According to PBEsol, a neutral C-on-Si antisite defect (C<sub>Si</sub>) (next to 4 Ge) in trigonal Si<sub>2</sub>Ge<sub>5</sub>C (space group P3m1) (32-atom cell, chemical potentials of the pure elements) has an energy of formation of 1.8 eV. According to PBE, an Y-for-Hf substitution (Y<sub>Hf</sub>) in cubic Hf<sub>3</sub>GeO<sub>8</sub> (space group P-43m) (site fraction 1/6) has an a-axis length of 5.119 Å, an avg. dopant–NN distance (8 neighbors) of 2.353 Å and a ΔV<sub>atom</sub>/V<sub>atom</sub> of 3.502 %. According to PBEsol, orthorhombic NiAl<sub>2</sub>(001) surface (space group Immm) (12.0-Å-thick slab) has an E<sub>vac</sub> − E<sub>F</sub> of 4.2 eV. According to r2SCAN+rVV10, α-SnO (space group P4/nmm) has a bulk modulus K of 44 GPa. Experimentally, it has a bulk modulus of 35 GPa. According to HSEsol, a sheet of As<sub>2</sub>Se<sub>3</sub> has an electron affinity (EA) of 4.3 eV. According to PBE, trigonal InAlPSb (space group P3m1) (remark: without LO-TO splitting) has a maximum zone-center phonon frequency (no LO-TO splitting) of 321 cm-1. At the PBEsol level, TiRu2 (space group I41/amd) shows a volume per atom of 14 Å³/atom. According to PBEsol, the (11-20) surface of ScGaN2 (space group P3m1) (5.0 Å film) has an electron affinity (EA) of 2.9 eV.